Computed values

Pt in Fm$\bar{3}$m, zirconium replacing platinum at the 60-degree (1/2)⟨110⟩ dislocation, dislocation with b = 1/2⟨110⟩ lying along ⟨110⟩ in the (111) slip plane, defect–image distance 8.3 Å along the line by DFT-PBEsol → Zr nearest-neighbour distance at the dislocation core 2.71 angstrom, Löwdin charge on Zr at the dislocation core 0.16 e, core-centre distance of the minimum-energy site 4.8 angstrom, percentage excess in Voronoi volume at its preferred site in the pristine core 2.7 %